Simulation summary

Ruddlesden-Popper barium orthostannate, +1.5% biaxial strain in the (110) plane by MACE-MPA-0 (machine-learned potential) => strain energy per atom 4.554 meV per atom, average of the two in-plane principal stresses (tension taken as positive) 2.753 GPa
trigonal Ga3PAs2 (P3m1, No. 156), at 2 GPa by LDA => calculated bandgap 0.6 eV
BaSrHfTiO6 (F-43m) by PET-OMat-S (machine-learned potential) => volume per atom 14 Å³/atom
MgSnN2 (P3m1) by vdW-DF-C09 => E_form -0.5 eV per atom
GaScAl2O6 (R3), -0.75% biaxial strain in the (0001) plane by GLLB-SC => hole eff. mass (directional harmonic avg.) 1.935 m_0
trigonal LaYO3 (lanthanum yttrium oxide) (P3m1, No. 156) by HSEsol => calculated bandgap 5.5 eV
P2Se3 (diphosphorus triselenide), freestanding sheet, +2% uniaxial strain in its plane, at right angles to a shortest lattice vector, other dimensions held by HSEsol => VBM depth below vacuum 6.0 eV
trigonal In5AlP4As2 (P3m1, No. 156) by LDA => calculated direct band gap 0.244 eV
FeNi2Te4 (Fd-3m) by PBEsol => DOS within ~0.4 eV of EF 0.609 states/eV per atom
tetragonal MnFeNi6 (P4/mmm, No. 123) by LDA => DOS within ~0.2 eV of EF 0.887 states/eV per atom, near-EF spin polarization -18.12 %, largest local magnetic moment (spin contribution) 2.963 μ_B
rhombohedral PbMg3S4 (R3m, No. 160), at 4 GPa by HSE06 => calculated direct band gap 2.364 eV
PbHgSe2, sheet, -0.75% biaxial strain in its plane by PBEsol => VBM depth below vacuum 5.6 eV
hexagonal MoReSe4 (P-6m2, No. 187) by PBEsol => DOS within ~0.2 eV of EF 0.673 states/eV per atom
B20 CoSi (P213) by r²SCAN+rVV10 => volume per atom 10 Å³/atom
B2 ZrRh by r2SCAN (remark: without LO-TO splitting) => top zone-centre optical mode 160 1/cm
vacancy-ordered double perovskite cesium hexaiodoplatinate by r2SCAN (remark: doubtful) => hole eff. mass (directional harmonic avg.) 0.917 m_0
rhombohedral Pd3Cu3Sn2 (R-3m, No. 166) by PBE => E_form -0.3 eV per atom
hexagonal AlBAs2 (P-6m2, No. 187) by LDA => DOS within ~0.2 eV of EF 0.072 states/eV per atom
cubic BaZrPt4 (F-43m, No. 216) by PBE (remark: doubtful: it includes the strain energy of another functional's geometry) => E_form -0.5 eV per atom
Sn4S3Se5 (Cm), -1.5% biaxial strain in the (010) plane by rev-vdW-DF2 => strain energy per atom 2.763 meV per atom, average of the two in-plane principal stresses (tension taken as positive) -1.153 GPa
LiCdPO4 (Pnma) by PBE => calculated bandgap 3.4 eV
CdSn3O4, freestanding sheet, -1% uniaxial strain in its plane, at right angles to a shortest lattice vector by HSE06@PBE => calculated direct band gap 2.571 eV
VMoN2 (P-6m2), +2% biaxial strain in the (0001) plane by PBE => DOS within ~0.2 eV of EF 0.598 states/eV per atom, strain energy per atom 14.33 meV per atom, average of the two in-plane principal stresses (tension taken as positive) 12.08 GPa
cubic potassium calcium fluoride by PBEsol => calculated bandgap 6.2 eV [experimental value: KCaF3 (Pnma): band gap 10.86 eV]